## ordered Sn₀.₅Ge₀.₅ in No. 186
PBEsol results
energy relative to the P3m1 structure: -35.44 meV/atom

## orthorhombic LaScO3 in Pnma
r²SCAN+rVV10 results
remark: doubtful: it includes the strain energy of another functional's geometry
energy relative to the P3m1 structure: -237.7 meV/atom

## 4H-SiC in P63mc, started as P63mc (form 2)
GFN1-xTB (tight binding) results
energy relative to the P3m1 structure: 3.31 meV/atom

## ordered Mg₀.₇₅Zn₀.₂₅O in No. 123
rigid-ion Morse (force field) results
energy relative to the P3m1 structure: -127.7 meV/atom